HfZr4N4 (space group I4/m), Bi substituting for Hf, 1 in 4 by PBEsol -> substitution energy 4.68 eV